Computed values

Hf1 Nb1 Sn1 (#107) by r2SCAN meta-GGA → avg. Bader vol. (Hf) 16.9 Å³, avg. Bader vol. (Nb) 20.2 Å³, avg. Bader vol. (Sn) 24.1 Å³